DFT results

* tetragonal strontium titanium oxide, Ir_Ti center, charge +1, spin 1, about C1 symmetry, nucleus: Sr with 12 O at 2.64 to 2.87 Å, 3.4 Å from the atom with the most spin: DD-PBE0 on HSE06 geometries (remark: some of the distortion may be the host's own; the sign means little, as η is near 1) ⁸⁷Sr QCC (eQV_zz/h) -7.57 MHz
* hafnium dioxide (space group Pca21, No. 29), (Sr_Hf–Ta_Hf) defect complex, charge 0, spin 1/2, about C1 symmetry, nucleus: Sr with 8 O at 2.31 to 3.05 Å, part of the defect, 2.32 Å from the atom with the most spin: DD-PBE0 on HSE06 geometries (remark: this charge is never the stable one; the electron may be partly the host's own; the sign means little, as η is near 1) ⁸⁷Sr QCC (eQV_zz/h) -40.6 MHz
* monoclinic zirconium oxide, (C_O–Sr_Zr) defect complex, charge -1, spin 1/2, on the O site with 3 Zr at a mean 2.09 Å, about C1 symmetry, nucleus: Sr with 6 O at 2.29 to 2.50 Å, part of the defect, 2.9 Å from the atom with the most spin: DD-PBE0 on HSE06 geometries ⁸⁷Sr QCC (eQV_zz/h) 67.5 MHz, local spin population from Voronoi analysis 0.003 electrons